DFT results

In vacancy near the interface of Al2O3 on an In-terminated InP(001) surface, depth 1.2 Å into InP from interface 1 (top cation-terminated InP(001)/Al2O3 interface), bonded to 2 O and 2 P; TASK (remark: one site in one model; the defect moves or rebonds away from this site; includes a wider rearrangement of the stack; not converged with the cell's size; a charge may be bound only by the small cell; the same calculation in HSE06 missed its lab check); thermodynamic charge transition level ε(+3/+1) referenced to the InP valence band maximum 0.10 eV